First-principles data

[r²SCAN+rVV10] As4Te3 [R-3m]: formation energy from the elements = 0.04 eV per atom
[r2SCAN meta-GGA] Al16Pd3Y4 [P4/mmm]: energy width of the hyperbolic regime = 0.00 eV, chroma √(a*² + b*²) = 1, CIELAB lightness = 80, a* value = 0.00, CIE b* = -1, smallest principal value of ħω_p = 1.94 eV
[phonons alone in r²SCAN, at 300 K] Ti3GaN2 [P6_3/mmc]: r2SCAN electron mean free path at 300 K, including any spin-orbit correction = 2.8 nm, intrinsic (phonon-limited) resistivity ρ_e-ph at T = 300 K (r²SCAN plus SOC correction, if any) = 76.56 uOhm cm
[r2SCAN meta-GGA] TiOSe [P2_13]: mass density = 5.54 g/cm3, decomposition energy (negative if stable) = 175 meV/atom, atomization energy per atom = 5.49 eV per atom